Calculated properties

orthorhombic FeNi4Al3 (No. 65) by MS-PBEl (remark: not the ground state; doubtful: it includes the strain energy of another functional's geometry) -> energy relative to the composition-weighted average of Fe5Al3 and Ni5Al3 in their Cmmm forms -16.78 meV atom⁻¹